PET-OMat-S (machine-learned potential) gives RhCoNb10 in C2/m (+3% biaxial strain in the (100) plane, other dimensions held) a lowest optical phonon frequency at Γ (imaginary shown as negative) of 42.47 cm^-1. r2SCAN predicts that Mn2B in I4/mcm has a formation enthalpy of -0.15 eV/atom. When it is measured, the formation enthalpy is -91.6 kJ/mol (tetragonal, 298 K). HSE06 gives AuCoSr2P2 in P-6m2 (remark: doubtful: the run may have ended in a false, metastable or unconverged electronic or spin state) a calculated band gap of 0.00 eV. HSE06 gives YTaO4 in Cmc21 a transverse wave speed cT in a polycrystalline solid of 3.284 km/s and an elastic-constant Debye temperature TD of 458.7 K. HSE06 predicts that layered RhLiO2 has a calculated band gap of 3.37 eV. PBEsol predicts that GaCoBa2 in R3m (+1% uniaxial strain along [11-20]) (remark: without LO-TO splitting) has a highest-frequency Γ mode without LO–TO splitting of 201 cm^-1. PET-OMat-S (machine-learned potential) gives Mg6AuAg in I4/mmm (remark: without LO-TO splitting) a highest-frequency Γ mode without LO–TO splitting of 249 cm^-1. RS-DDH predicts that KLaF4 in P4/mmm (on the lattice of RbLaF4) has a calculated min. direct gap of 11.39 eV. HISS gives Ga2RhRu in Fm-3m a D(E) averaged from about 0.2 eV below to about 0.2 eV above EF of 0.180 states/eV per atom. optB88-vdW gives CaSnS2 in P4/mmm (-1.5% biaxial strain in the (001) plane) a calculated band gap of 0.00 eV. PBEsol predicts that GaCuBa in P-6m2 (on the lattice of BaPdGa) (remark: doubtful) has a Drude ħω_p (rms average over x, y and z) of 4.394 eV and an in-plane Drude plasma frequency of 4.455 eV. PBEsol gives SiGe5P8 in Cc a mean atomic volume of 20.8 Å3/atom.